{"formula": "AlOs", "sg": "Pm-3m", "case": "argon trapped by the osmium vacancy, Ar coordinated by 8 Al and 6 Os, vacancy formation energy included, Ar referenced to Ar gas and removed Os to elemental Os", "xc": "RPBE on rescaled r²SCAN geometries", "remark": "not checked against measurements", "solution energy (without zero-point energy) [eV]": 7.42, "solution energy (with zero-point energy from r2SCAN) [eV]": 7.45}
{"formula": "O_i near the a-HfO2/a-In2O3 interface", "case": "2.5 Å from interface 1 in a-HfO2, coordinated by 2 Hf and 1 O in the +2 charge state and by 3 Hf in the -2 charge state", "xc": "TASK", "remark": "one site in one model; includes a wider rearrangement of the stack; the defect moves or rebonds away from this site; not converged with the cell's size; its depth differs with its charge; the same calculation in HSE06 missed its lab check", "effective correlation energy U (charge -1) [eV]": -1.17}